Simulation summary

At the binary-encounter-Bethe (BEB) theory on G0W0 levels//ωB97X-D3(BJ) level, gaseous Mg(iPr-amd)2 (name: bis(N,N'-diisopropylacetamidinato)magnesium) (remark: not checked against measurements) shows an electron energy at the ionization cross section maximum of 72 eV.
At the binary-encounter-Bethe (BEB) theory on Hartree-Fock orbitals with an ωB97M-V threshold level, gaseous SnH3(hmds) (name: (bis(trimethylsilyl)amido)trihydridotin) (remark: not checked against measurements) shows an electron energy at the ionization cross section maximum of 70 eV.
According to binary-encounter-Bethe (BEB) theory on G0W0 levels//ωB97X-D3(BJ), gaseous P2 (name: diphosphorus) (remark: not checked against measurements) has an electron energy at the ionization cross section maximum of 54 eV.
At the binary-encounter-Bethe (BEB) theory on G0W0 levels//ωB97X-D3(BJ) level, gaseous ZnS (name: zinc monosulfide) (remark: not checked against measurements) shows an electron energy at the ionization cross section maximum of 58 eV.
At the binary-encounter-Bethe (BEB) theory on G0W0 levels//ωB97X-D3(BJ) level, gaseous Al(tBu)3 (name: tris(tert-butyl)aluminium) (remark: not checked against measurements) shows an electron energy at the ionization cross section maximum of 70 eV.
According to binary-encounter-Bethe (BEB) theory on G0W0 levels//ωB97X-D3(BJ), gaseous pyrrole (remark: not checked against measurements) has an electron energy at the ionization cross section maximum of 72 eV.
According to binary-encounter-Bethe (BEB) theory on G0W0 levels//ωB97X-D3(BJ), gaseous C5Me5 (name: pentamethylcyclopentadienyl radical) (remark: not checked against measurements) has an electron energy at the ionization cross section maximum of 70 eV.
According to binary-encounter-Bethe (BEB) theory on G0W0 levels//ωB97X-D3(BJ), gaseous PO (name: phosphorus monoxide) (remark: not checked against measurements) has an electron energy at the ionization cross section maximum of 76 eV.
At the binary-encounter-Bethe (BEB) theory on G0W0 levels//ωB97X-D3(BJ) level, gaseous ZnCl2(NCMe) (name: (acetonitrile)dichlorozinc) (remark: not checked against measurements) shows an electron energy at the ionization cross section maximum of 79 eV.
According to binary-encounter-Bethe (BEB) theory on G0W0 levels//ωB97X-D3(BJ), gaseous InCl2(OH) (name: dichloro(hydroxo)indium) (remark: not checked against measurements) has an electron energy at the ionization cross section maximum of 78 eV.
At the binary-encounter-Bethe (BEB) theory on G0W0 levels//ωB97X-D3(BJ) level, gaseous SiCl3(NHMe) (name: trichloro(methylamino)silane) (remark: not checked against measurements) shows an electron energy at the ionization cross section maximum of 71 eV.
At the binary-encounter-Bethe (BEB) theory on G0W0 levels//ωB97X-D3(BJ) level, gaseous BMe2(NEtMe) (name: (ethylmethylamino)dimethylborane) (remark: not checked against measurements) shows an electron energy at the ionization cross section maximum of 72 eV.
At the binary-encounter-Bethe (BEB) theory on G0W0 levels//ωB97X-D3(BJ) level, gaseous BCl2(acac) (name: (acetylacetonato)dichloroborane) (remark: not checked against measurements) shows an electron energy at the ionization cross section maximum of 76 eV.
According to binary-encounter-Bethe (BEB) theory on G0W0 levels//ωB97X-D3(BJ), gaseous InMe2(OtBu) (name: (tert-butoxo)dimethylindium) (remark: not checked against measurements) has an electron energy at the ionization cross section maximum of 75 eV.
At the binary-encounter-Bethe (BEB) theory on G0W0 levels//ωB97X-D3(BJ) level, gaseous ZnFCl (name: chlorofluorozinc) (remark: not checked against measurements) shows an electron energy at the ionization cross section maximum of 95 eV.
According to binary-encounter-Bethe (BEB) theory on G0W0 levels//ωB97X-D3(BJ), gaseous B(NMe2) (name: (dimethylamido)boron) (remark: not checked against measurements) has an electron energy at the ionization cross section maximum of 72 eV.
At the binary-encounter-Bethe (BEB) theory on G0W0 levels//ωB97X-D3(BJ) level, gaseous PEt3 (name: triethylphosphine) (remark: not checked against measurements) shows an electron energy at the ionization cross section maximum of 68 eV.
According to binary-encounter-Bethe (BEB) theory on G0W0 levels//ωB97X-D3(BJ), gaseous InCl2(NEtMe) (name: dichloro(ethylmethylamido)indium) (remark: not checked against measurements) has an electron energy at the ionization cross section maximum of 74 eV.
At the binary-encounter-Bethe (BEB) theory on G0W0 levels//ωB97X-D3(BJ) level, gaseous InF2Br (name: bromodifluoroindium) (remark: not checked against measurements) shows an electron energy at the ionization cross section maximum of 92 eV.
According to binary-encounter-Bethe (BEB) theory on G0W0 levels//ωB97X-D3(BJ), gaseous GaMeF (name: fluoro(methyl)gallium) (remark: not checked against measurements) has an electron energy at the ionization cross section maximum of 86 eV.
According to binary-encounter-Bethe (BEB) theory on G0W0 levels//ωB97X-D3(BJ), gaseous SiFBr (name: bromofluorosilylene) (remark: not checked against measurements) has an electron energy at the ionization cross section maximum of 68 eV.
According to binary-encounter-Bethe (BEB) theory on G0W0 levels//ωB97X-D3(BJ), gaseous Si(GeH3)F3 (name: trifluoro(germyl)silane) (remark: not checked against measurements) has an electron energy at the ionization cross section maximum of 87 eV.
At the binary-encounter-Bethe (BEB) theory on G0W0 levels//ωB97X-D3(BJ) level, gaseous SnH2F2 (name: difluorodihydridotin) (remark: not checked against measurements) shows an electron energy at the ionization cross section maximum of 92 eV.
According to binary-encounter-Bethe (BEB) theory on G0W0 levels//ωB97X-D3(BJ), gaseous SnCpMe3 (name: (cyclopentadienyl)trimethyltin) (remark: not checked against measurements) has an electron energy at the ionization cross section maximum of 68 eV.
At the binary-encounter-Bethe (BEB) theory on G0W0 levels//ωB97X-D3(BJ) level, gaseous BOCl (name: chlorooxoboron) (remark: not checked against measurements) shows an electron energy at the ionization cross section maximum of 82 eV.
According to binary-encounter-Bethe (BEB) theory on G0W0 levels//ωB97X-D3(BJ), gaseous SOF4 (name: thionyl tetrafluoride) (remark: not checked against measurements) has an electron energy at the ionization cross section maximum of 117 eV.
According to binary-encounter-Bethe (BEB) theory on Hartree-Fock orbitals with an ωB97M-V threshold, gaseous SeMe(tBu) (name: (tert-butyl)(methyl)selenium) (remark: not checked against measurements) has an electron energy at the ionization cross section maximum of 70 eV.
At the binary-encounter-Bethe (BEB) theory on G0W0 levels//ωB97X-D3(BJ) level, gaseous SiCl2(NiPr2) (name: dichloro(diisopropylamido)silicon) (remark: not checked against measurements) shows an electron energy at the ionization cross section maximum of 70 eV.
According to binary-encounter-Bethe (BEB) theory on G0W0 levels//ωB97X-D3(BJ), gaseous TeMe(SiH3) (name: methyl(silyl)tellurium) (remark: not checked against measurements) has an electron energy at the ionization cross section maximum of 56 eV.
According to binary-encounter-Bethe (BEB) theory on Hartree-Fock orbitals with an ωB97M-V threshold, gaseous GaCp3 (name: tris(cyclopentadienyl)gallium) (remark: not checked against measurements) has an electron energy at the ionization cross section maximum of 72 eV.
According to binary-encounter-Bethe (BEB) theory on G0W0 levels//ωB97X-D3(BJ), gaseous SiCl2Br (name: bromodichlorosilyl radical) (remark: not checked against measurements) has an electron energy at the ionization cross section maximum of 64 eV.